Simulation summary

ScPdP (space group Pnma) by LDA (remark: doubtful: it includes the strain energy of another functional's geometry) => energy of formation -1.37 eV per atom
Pd3CuGa2 (space group P4/mmm) by HSE06 (remark: doubtful: it includes the strain energy of another functional's geometry) => energy of formation -0.65 eV per atom
CsNa2H3 (space group Immm) by mBEEF (remark: doubtful: it includes the strain energy of another functional's geometry) => energy of formation -0.29 eV per atom
Cu2NiPd4 (space group C2/m) by MACE-MPA-0 (machine-learned potential) => energy of formation -0.04 eV per atom